DFT results

Within HSE06 ΔSCF on r2SCAN geometries, a defect pair of barium replacing hafnium and nitrogen replacing oxygen (Ba_Hf–N_O) in baddeleyite-type HfO2 (charge +3, on the O site with 3 Hf at 2.04 to 2.14 Å, atom: Ba with 9 O at 2.31 to 3.19 Å and 1 N at 2.82 Å, part of the defect) (remark: such values missed their lab check, which had only other elements) is found to have a core-level Ba 3d binding-energy shift (relative to Ba on Hf's site at charge -2) of 3.25 eV.